First-principles data

Formula & System & Functional & Remark & Log10 of an upper bound on the high-pressure rate constant in s⁻¹ (200 °C) & Log10 of an upper bound on the high-pressure rate constant in s⁻¹ (300 °C) & Log10 of an upper bound on the high-pressure rate constant in s⁻¹ (400 °C) \\
\hline
gas-phase reaction [Ca(OMe)2]2 → 2 Ca(OMe)2 & - & a collision-limit estimate on ωB97M(2)//PBE0-D3(BJ) & not checked against measurements & -8.7 & -4.1 & -0.9 \\
gas-phase reaction Si(NMe2)3(OSiMe3) → Si(NMe2)3 + OSiMe3 & - & a collision-limit estimate on ωB97M-V//PBE0-D3(BJ) & not checked against measurements & -44.6 & -33.1 & -25.1 \\
gas-phase reaction NbO(OEt)3 → NbO(OEt)2 + OEt & - & a collision-limit estimate on CCSD(T)//PBE0-D3(BJ) & not checked against measurements & -30.2 & -21.4 & -15.3 \\
the gas-phase reaction SnH3(SH) → SnH3 + SH & - & a collision-limit estimate on CCSD(T)//PBE0-D3(BJ) & not checked against measurements & -16.5 & -10.7 & -6.6 \\
the gas-phase reaction BH2(OH) → BH2 + OH & - & a collision-limit estimate on ωB97M-V//PBE0-D3(BJ) & not checked against measurements & -52.5 & -40.2 & -31.6 \\
gas-phase reaction AlI → Al + I & - & a collision-limit estimate on PBE0-D3(BJ) & not checked against measurements & -24.0 & -17.2 & -12.5 \\
gas-phase reaction HfF4(SMe2) → HfF4 + Me2S & - & a collision-limit estimate on ωB97M(2)//PBE0-D3(BJ) & not checked against measurements & 9.0 & 10.5 & 11.5 \\
gas-phase reaction Ge(allyl)Me3 → GeMe3 + allyl & - & a collision-limit estimate on r2SCAN-D4//PBE0-D3(BJ) & not checked against measurements & -7.9 & -3.3 & 0.0 \\
the gas-phase reaction Co(dmae)3 → Co(dmae)2 + dmae & dmae: 2-dimethylaminoethoxo & a collision-limit estimate on r2SCAN-D4//PBE0-D3(BJ) & not checked against measurements; a ground state's spin is unsure & 3.3 & 6.3 & 8.4 \\
the gas-phase reaction Ge(OH)3 → Ge(OH)2 + OH & - & a collision-limit estimate on ωB97M(2)//PBE0-D3(BJ) & not checked against measurements & -5.3 & -1.5 & 1.2 \\
gas-phase reaction SnMe2(NMe2)2 → SnMe(NMe2)2 + Me & - & a collision-limit estimate on ωB97M-V//PBE0-D3(BJ) & not checked against measurements & -12.0 & -6.7 & -2.9 \\
gas-phase reaction SbMe2(iPr) → SbMe2 + iPr & - & a collision-limit estimate on PBE0-D3(BJ) & not checked against measurements & -3.7 & 0.4 & 3.2 \\
gas-phase reaction Pd(thd)2 → Pd(thd) + thd & thd: 2,2,6,6-tetramethyl-3,5-heptanedionato & a collision-limit estimate on r2SCAN-D4//PBE0-D3(BJ) & not checked against measurements & -19.0 & -11.6 & -6.4 \\
gas-phase reaction SiH2(NEt2)2 → SiH(NEt2)2 + H & - & a collision-limit estimate on PBE0-D3(BJ) & not checked against measurements & -23.7 & -16.7 & -11.7 \\
gas-phase reaction CrI2 → CrI + I & - & a collision-limit estimate on PBE0-D3(BJ) & not checked against measurements & -10.1 & -5.6 & -2.5 \\
the gas-phase reaction CoCp(CO)(PH3) → CoCp(PH3) + CO & - & a collision-limit estimate on ωB97M-V//PBE0-D3(BJ) & not checked against measurements; unsure, as CCSD(T) disagrees & 7.4 & 9.4 & 10.7 \\
gas-phase reaction GaEt → Ga + Et & - & a collision-limit estimate on ωB97M-V//PBE0-D3(BJ) & not checked against measurements & -9.3 & -4.8 & -1.6 \\
gas-phase reaction Si(OH) → Si + OH & - & a collision-limit estimate on CCSD(T)//PBE0-D3(BJ) & not checked against measurements & -37.5 & -28.1 & -21.6 \\
the gas-phase reaction SiMe2(OMe)2 → SiMe2(OMe) + OMe & - & a collision-limit estimate on ωB97M(2)//PBE0-D3(BJ) & not checked against measurements & -36.5 & -26.7 & -19.8 \\
gas-phase reaction V(NtBu)(OEt)3 → V(NtBu)(OEt)2 + OEt & - & a collision-limit estimate on ωB97M-V//PBE0-D3(BJ) & not checked against measurements; unsure, as CCSD(T) disagrees & -14.7 & -8.3 & -3.9 \\
gas-phase reaction TeMe(NH2) → TeMe + NH2 & - & a collision-limit estimate on PBE0-D3(BJ) & not checked against measurements; spin-orbit coupling is treated only roughly & -6.0 & -1.9 & 1.0 \\
gas-phase reaction AlCl2(Me-amd) → AlCl2 + Me-amd & Me-amd: N,N'-dimethylacetamidinato & a collision-limit estimate on r2SCAN-D4//PBE0-D3(BJ) & not checked against measurements & -34.2 & -24.7 & -18.1 \\
the gas-phase reaction HfEt4 → HfEt3 + Et & - & a collision-limit estimate on ωB97M(2)//PBE0-D3(BJ) & not checked against measurements & -15.9 & -9.8 & -5.4 \\
gas-phase reaction SrMe2 → SrMe + Me & - & a collision-limit estimate on r2SCAN-D4//PBE0-D3(BJ) & not checked against measurements & -3.3 & 0.1 & 2.5 \\
the gas-phase reaction InCl2(NEt2) → InCl2 + NEt2 & - & a collision-limit estimate on r2SCAN-D4//PBE0-D3(BJ) & not checked against measurements & -3.2 & 0.8 & 3.5 \\
gas-phase reaction ZnCl(OMe) → Zn(OMe) + Cl & - & a collision-limit estimate on ωB97M-V//PBE0-D3(BJ) & not checked against measurements & -31.4 & -23.0 & -17.1 \\
the gas-phase reaction BiH2(NH2) → BiH2 + NH2 & - & a collision-limit estimate on CCSD(T)//PBE0-D3(BJ) & not checked against measurements & -6.1 & -2.0 & 0.8 \\
the gas-phase reaction ZrCp2Cl2 → ZrCpCl2 + Cp & - & a collision-limit estimate on ωB97M-V//PBE0-D3(BJ) & not checked against measurements & -19.6 & -12.6 & -7.7 \\
gas-phase reaction HfCl(OMe)3 → HfCl(OMe)2 + OMe & - & a collision-limit estimate on PBE0-D3(BJ) & not checked against measurements & -32.8 & -23.7 & -17.2 \\
gas-phase reaction ZrEt → Zr + Et & - & a collision-limit estimate on ωB97M-V//PBE0-D3(BJ) & not checked against measurements; a ground state's spin is unsure; spin-orbit coupling is treated only roughly & -8.2 & -3.9 & -0.9 \\
gas-phase reaction ReCp(CO)2(CNMe) → ReCp(CO)2 + CNMe & CNMe: methyl isocyanide & a collision-limit estimate on r2SCAN-D4//PBE0-D3(BJ) & not checked against measurements & -15.8 & -9.9 & -5.8 \\
gas-phase reaction YCl2(NiPr2) → YCl2 + NiPr2 & - & a collision-limit estimate on ωB97M(2)//PBE0-D3(BJ) & not checked against measurements & -22.5 & -15.1 & -9.9 \\